Calculated properties

formula	symmetry	case	method	remark	result
Ca₅Ag₄Zn	P4/mmm	(110) face, 10.3 Å film	HSE06 hybrid DFT	-	density of electronic states g(E) within roughly 0.2 eV on either side of the Fermi level 0.658 states/eV per atom
Ti₂Nb₂C₃N	R3̄m	-	DFT (PBEsol)	-	density of electronic states g(E) within roughly 0.2 eV on either side of the Fermi level 0.331 states/eV per atom; isotropic shear modulus μ (Hill approximation) 206.6 GPa; Young's modulus (Voigt–Reuss–Hill average) 503.8 GPa; stiffness matrix element C11 568.9 GPa; stiffness matrix element C12 152.4 GPa; stiffness matrix element C13 178.7 GPa
DySe	-	slab model of the (001) surface, about 12 Å thick, with Y for the outermost Dy	DFT (PBEsol)	-	density of electronic states g(E) within roughly 0.2 eV on either side of the Fermi level 2.000 states/eV per atom; spin polarization P close to the Fermi level -78.07 %; maximum spin magnetic moment on a single atom 4.476 Bohr magnetons
NaPdTl₂F₆	I4/mmm	(100) face, 11.9 Å film	BEEF-vdW	-	density of electronic states g(E) within roughly 0.2 eV on either side of the Fermi level 0.506 states/eV per atom
CoNi₂Zn	R3̄m	(101̄0) face, 4.3 Å film	DFT (PBEsol)	-	density of electronic states g(E) within roughly 0.2 eV on either side of the Fermi level 1.226 states/eV per atom; spin polarization P close to the Fermi level -61.79 %; maximum spin magnetic moment on a single atom 1.901 Bohr magnetons
Hf2RuSi2	C2/m	(010) surface, 4.0 Å film	HSE06 hybrid DFT	-	density of electronic states g(E) within roughly 0.2 eV on either side of the Fermi level 0.499 states/eV per atom
Mg₄ScZn₅	P4/mmm	(101) face, 12.8 Å film	HISS	doubtful	density of electronic states g(E) within roughly 0.2 eV on either side of the Fermi level 0.353 states/eV per atom
Pd₆AlSn₂	P6̄2m	(101̄0) face, 6.1 Å film	r2SCAN meta-GGA	-	density of electronic states g(E) within roughly 0.2 eV on either side of the Fermi level 0.325 states/eV per atom
CaPd₂PAs	I4mm	(100) face, 4.2 Å film	WC	-	density of electronic states g(E) within roughly 0.2 eV on either side of the Fermi level 0.352 states/eV per atom
LaCoC	P21/c	(010) surface, 9.4 Å film	HSE06 hybrid DFT	-	density of electronic states g(E) within roughly 0.2 eV on either side of the Fermi level 0.158 states/eV per atom
ZrNiSi₂	Cmcm	(100) face, 9.2 Å film	HISS	-	density of electronic states g(E) within roughly 0.2 eV on either side of the Fermi level 0.360 states/eV per atom
BaCuTeO₆	P312	-	DFT (PBEsol)	-	density of electronic states g(E) within roughly 0.2 eV on either side of the Fermi level 0.556 states/eV per atom; isotropic shear modulus μ (Hill approximation) 33.53 GPa; Young's modulus (Voigt–Reuss–Hill average) 89.56 GPa; stiffness matrix element C11 166.7 GPa; stiffness matrix element C12 89.67 GPa; stiffness matrix element C13 55.29 GPa
Y₅RhAu₄	P4/mmm	(110) face, 5.0 Å film	DFT-LDA	-	density of electronic states g(E) within roughly 0.2 eV on either side of the Fermi level 0.913 states/eV per atom
MgIr₄	I4/m	-	OFR2	-	density of electronic states g(E) within roughly 0.2 eV on either side of the Fermi level 0.666 states/eV per atom
CsCl-type VRu	-	-	OFR2	-	density of electronic states g(E) within roughly 0.2 eV on either side of the Fermi level 1.664 states/eV per atom; mean Fermi speed 3.004 10⁵ m/s
WPt₂Ni	-	slab model of the (100) surface, about 10 Å thick ({110} on the underlying tetragonal axes), with Mn for the outermost Ni	r2SCAN meta-GGA	-	density of electronic states g(E) within roughly 0.2 eV on either side of the Fermi level 0.689 states/eV per atom; spin polarization P close to the Fermi level -8.67 %; maximum spin magnetic moment on a single atom 4.425 Bohr magnetons